Compound	Symmetry	System	Theory	Result
SrGa2P2	R-3m	-	r2SCAN	rms displacement at 298 K (Sr, c) 0.099 Å; rms displacement at 298 K (Sr, perpendicular to c) 0.085 Å; rms displacement at 298 K (Ga, c) 0.083 Å; rms displacement at 298 K (Ga, perpendicular to c) 0.090 Å; rms displacement at 298 K (P, c) 0.086 Å; rms displacement at 298 K (P, perpendicular to c) 0.078 Å
omega-titanium	-	temperature: 300 K	r2SCAN	median speed (heat carriers along the best direction) 3.1 km/s; median lifetime (heat carriers along the best direction) 9.6 ps